1. Cs3TlIn2I6 [C2/m]: r²SCAN+rVV10 mean Bader atomic volume of cesium 41.6 Å3, mean Bader atomic volume of thallium 35.0 Å3, mean Bader atomic volume of indium 34.1 Å3, mean Bader atomic volume of iodine 57.2 Å3
2. orthorhombic La₂Ir₅P₃ [Ibam]: r²SCAN mean Bader atomic volume of lanthanum 18.9 Å3, mean Bader atomic volume of iridium 18.9 Å3, mean Bader atomic volume of phosphorus 14.0 Å3
3. tetragonal CsRbHg₂F₈ [I4̄]: r²SCAN mean Bader atomic volume of cesium 34.6 Å3, mean Bader atomic volume of rubidium 25.4 Å3, mean Bader atomic volume of mercury 17.2 Å3, mean Bader atomic volume of fluorine 15.1 Å3
4. Ca2MgTcO6 [P21/c]: r²SCAN mean Bader atomic volume of calcium 11.4 Å3, mean Bader atomic volume of magnesium 4.5 Å3, mean Bader atomic volume of technetium 8.7 Å3, mean Bader atomic volume of oxygen 13.0 Å3
5. monoclinic Ba₂SnGe [P2₁/m]: r²SCAN mean Bader atomic volume of barium 32.2 Å3, mean Bader atomic volume of tin 43.2 Å3, mean Bader atomic volume of germanium 38.6 Å3
6. tetragonal Fe₂CoIr₅ [I4/mmm]: r²SCAN mean Bader atomic volume of iron 9.2 Å3, mean Bader atomic volume of cobalt 10.1 Å3, mean Bader atomic volume of iridium 15.8 Å3
7. rhombohedral CaMgZn₁₇ [R3m]: r²SCAN mean Bader atomic volume of calcium 13.7 Å3, mean Bader atomic volume of magnesium 7.4 Å3, mean Bader atomic volume of zinc 16.1 Å3
8. NaCl-type samarium monobismuthide: r²SCAN+rVV10 mean Bader atomic volume of samarium 21.2 Å3, mean Bader atomic volume of bismuth 44.0 Å3